Computed values

Within DFT (r2SCAN), BiScO4 in P2/c, #13 is found to have a minimum bismuth–oxygen bond distance d_min of 2.05 Å and a minimum scandium–oxygen bond distance d_min of 2.09 Å.
Within DFT (r2SCAN), Pt2Te in P63/mmc is found to have a minimum platinum–tellurium bond distance d_min of 2.69 Å.
Within DFT (r2SCAN), hafnium disulfide (HfS2) in Fd-3m, #227 is found to have a minimum hafnium–sulfur bond distance d_min of 2.55 Å.
Within DFT (r2SCAN), Ni2GaS3 in Cc, #9 is found to have a minimum nickel–sulfur bond distance d_min of 2.22 Å and a minimum gallium–sulfur bond distance d_min of 2.27 Å.
Within DFT (r2SCAN), LaAgO2 in P6_3/mmc, #194 is found to have a minimum silver–oxygen bond distance d_min of 2.04 Å and a minimum lanthanum–oxygen bond distance d_min of 2.44 Å.
Within DFT (r2SCAN), Sr6AlIr2O12 in C2/m is found to have a minimum aluminum–oxygen bond distance d_min of 1.90 Å, a minimum iridium–oxygen bond distance d_min of 1.94 Å and a minimum strontium–oxygen bond distance d_min of 2.43 Å.
fluor-topaz (Al2SiO4F2) was studied in DFT (r2SCAN), where its minimum silicon–oxygen bond distance d_min equals 1.64 Å and its minimum aluminum–fluorine bond distance d_min equals 1.79 Å.
Z phase (CrNbN) was studied in DFT (r2SCAN), where its minimum chromium–nitrogen bond distance d_min equals 2.03 Å and its minimum niobium–nitrogen bond distance d_min equals 2.16 Å.